Crystal & Symmetry & System & Theory & Remark & Result \\
\hline
Ra$_{2}$MgSb$_{2}$ & #72 & Ge$_\text{Sb}$, 1/12 substitution & GGA-PBEsol & doubtful: it relaxed to a cell whose proportions differ from the given one's by over 8% & net spin moment of the cell 1 μB; largest spin moment on one atom 0.247 μB \\
C14 NbCo2 & P63/mmc & Ta substituting for Nb, 1 in 12 & BEEF-vdW & - & density of states within about 0.4 eV of the Fermi level 1.578 states/eV per atom; spin polarisation near the Fermi level -12.91 %; net spin moment of the cell 18.3 μB; largest spin moment on one atom 1.127 μB \\
Y$_{2}$ZrSb$_{3}$ & #139 & - & DFT-LDA & - & density of states within about 0.2 eV of the Fermi level 0.388 states/eV per atom \\
Zr$_{2}$CrZn & #123 & Ti$_\text{Cr}$, 1/8 substitution & r²SCAN & doubtful: the cells may be in different spin or electronic states, so their differences needn't come from the stated change & mean distance from the doped site to its 8 nearest neighbours 2.951 Å \\
Mo$_{2}$Ir$_{3}$Pt$_{3}$ & #6 & - & DFT-LDA & - & volume 14 Å³ per atom \\
(110) FePt$_{2}$Au surface & #123 & 3.9 Å thick film & r2SCAN+SOC & - & density of states within about 0.2 eV of the Fermi level 0.754 states/eV per atom; largest spin moment on one atom 3.417 μB; largest orbital moment on one atom, in size 0.097 μB \\
(010) TiMo$_{3}$ surface & #65 & 11.2 Å thick film & r²SCAN & - & surface energy 2.7 J/m² \\
PtPdCuSn & #119 & Co$_\text{Pt}$, 1/8 substitution & HSE & - & density of states within about 0.4 eV of the Fermi level 0.278 states/eV per atom \\